Simulation summary

[r2SCAN] tetragonal RuRh2Pt [I4/mmm, #139]: lattice parameter a = 3.822 Å, cell parameter along the c axis = 7.679 Å
[LDA] Zr2WTiTe8 [C2/m]: N(E) within ~0.4 eV of EF = 0.599 states/eV per atom